MgSc2Sn in P4/mmm, neutral Mg vacancy, 32-atom cell, from the pure elements
functional: SevenNet-0 (machine-learned potential)
defect formation energy: 0.61 eV